According to HISS, the V_O + 2F defect close to the interface of SiO2 on the polar faces of GaN (amorphous SiO2 on GaN(000-1) (N face), interface no. 2, 1.4 Å from the interface into the SiO2) (remark: one site in one model; includes a wider rearrangement of the stack; not checked against measurements) has a binding energy (positive if bound) relative to 2 free F atoms (Fermi level at the VBM of GaN) of 4.16 eV and a binding energy (positive if bound) relative to 2 free F atoms (Fermi level at mid-gap of GaN) of 8.22 eV. According to HSE06, an O vacancy decorated with 2 F atoms in the interfacial region of HfSiO4 on Si(001) (a-HfSiO4 region, 0.4 Å from interface 1 (top face of Si(001) facing HfSiO4)) (remark: one site in one model; not checked against measurements) has a binding energy (positive if bound) relative to 2 free F atoms (charge 0 before and after) of 10.10 eV, a binding energy (positive if bound) relative to 2 free F atoms (Fermi level at the VBM of Si) of 10.10 eV, a binding energy (positive if bound) relative to 2 free F atoms (Fermi level at mid-gap of Si) of 10.10 eV and a binding energy (positive if bound) relative to 2 free F atoms (Fermi level at the CBM of Si) of 10.10 eV. According to r2SCAN, a regular Si-Si bond with added 2 F near the interface of SiO2 on Si0.75Ge0.25(001) strained to Si (1.5 Å deep in Si0.75Ge0.25, measured from interface 1) (remark: one site in one model; includes a wider rearrangement of the stack; its depth differs with its charge; not checked against measurements) has a binding energy (positive if bound) relative to 2 free F atoms (charge 0 before and after) of 9.39 eV, a binding energy (positive if bound) relative to 2 free F atoms (Fermi level at the VBM of Si0.75Ge0.25) of 9.39 eV, a binding energy (positive if bound) relative to 2 free F atoms (Fermi level at mid-gap of Si0.75Ge0.25) of 9.39 eV and a binding energy (positive if bound) relative to 2 free F atoms (Fermi level at the CBM of Si0.75Ge0.25) of 9.39 eV.